Computed values

We ran HSE06 on Ca6Cd2N [Fm-3m] (+0.5% biaxial strain in the (111) plane) and found that its calculated bandgap is 0.0 eV. When Mg3Nb2S8 [C2/m] is calculated with r²SCAN-L, the effective mass of electrons is 2.21 m_0.